{"formula": "loss of one H atom from adsorbed CH2OH to the Ru(0001) surface, leaving CHOH* and H*", "xc": "rev-vdW-DF2", "remark": "this method missed its lab check", "activation barrier from the adsorbed reactant [eV]": 0.27}
{"formula": "the reaction CH3CH2C* → CH3CHC* + H* on Rh(211)", "xc": "rev-vdW-DF2", "remark": "this method missed its lab check", "activation barrier from the adsorbed reactant [eV]": 0.59}
{"formula": "the reaction MoCp2* → Mo(cyclo[CCHCHCHCH])(Cp)* + H* on Mo(110)", "xc": "optB88-vdW//rev-vdW-DF2", "remark": "the same calculation in rev-vdW-DF2 missed its lab check", "activation barrier from the adsorbed reactant [eV]": 0.88}
{"formula": "scission of surface-bound CoH(PF3)4 into surface-bound CoH(PF3)3 and PF3 on the Al/Co termination of CoAl(110)", "xc": "RPBE//rev-vdW-DF2", "remark": "only an estimate, as no saddle converged; a reactant or product has no intact minimum; further bonds break past the saddle; the reactant is unbound in this method, so this means little", "activation barrier from the adsorbed reactant [eV]": 2.07}
{"formula": "cleavage of chlorine from surface-bound MoCl2, with MoCl and Cl both staying adsorbed, on tetragonal MoSi2(112) terminated by silicon", "xc": "RPBE//rev-vdW-DF2", "activation barrier from the adsorbed reactant [eV]": 0.71}
{"formula": "CHOH* dissociation into HCO* and H* on the Si-terminated C49-TiSi2(021) surface (a < c < b)", "xc": "optB88-vdW//rev-vdW-DF2", "remark": "the same calculation in rev-vdW-DF2 missed its lab check", "activation barrier from the adsorbed reactant [eV]": 0.42}
{"formula": "Al(N(CH3)2)2Cl* → Al(N(CH3)2)2* + Cl* on the Al/Sc-terminated Al3Sc(111) surface", "xc": "rev-vdW-DF2", "remark": "this method missed its lab check", "activation barrier from the adsorbed reactant [eV]": 0.46, "energy of the transition state relative to the gas-phase reactant [eV]": -1.67}
{"formula": "the reaction SiN* → N* + Si* on Al-terminated γ-TiAl(110)", "xc": "optB88-vdW//rev-vdW-DF2", "remark": "the same calculation in rev-vdW-DF2 missed its lab check", "activation barrier from the adsorbed reactant [eV]": 0.27}
{"formula": "the reaction BCl3* → BCl2* + Cl* on Cu(111)", "xc": "rev-vdW-DF2", "remark": "this method missed its lab check", "activation barrier from the adsorbed reactant [eV]": 0.19, "energy of the transition state relative to the gas-phase reactant [eV]": -0.22}
{"formula": "C–C scission step star-C4* → CCC* + C* on the Ir (211) facet", "case": "star-C4: three bare carbon atoms around a fourth", "xc": "RPBE//rev-vdW-DF2", "remark": "the surface itself rearranges", "activation barrier from the adsorbed reactant [eV]": 0.93}
{"formula": "formation of Mo(NH3)Cl3* and Cl* from Mo(NH3)Cl4* on the Mo/N-terminated β-Mo2N(001) slab", "xc": "r²SCAN+rVV10//rev-vdW-DF2", "remark": "the same calculation in rev-vdW-DF2 missed its lab check; may include the slab's own magnetism", "activation barrier from the adsorbed reactant [eV]": 0.64}
{"formula": "the reaction CHNH2* → NH2* + CH* on Co/Si-terminated CoSi(100)", "xc": "RPBE//rev-vdW-DF2", "activation barrier from the adsorbed reactant [eV]": 1.43}
{"formula": "the reaction CH3CH2CH2CH* → CH3CH2CH2C* + H* on Si-terminated NbSi2(10-12)", "xc": "RPBE//rev-vdW-DF2", "activation barrier from the adsorbed reactant [eV]": 0.63}
{"formula": "*Ta(NH)Cl → *Ta(HCl)N on ε-TaN(10-11) (N-terminated)", "xc": "r²SCAN+rVV10//rev-vdW-DF2", "remark": "the same calculation in rev-vdW-DF2 missed its lab check; only an estimate, as no saddle converged", "activation barrier from the adsorbed reactant [eV]": 2.83}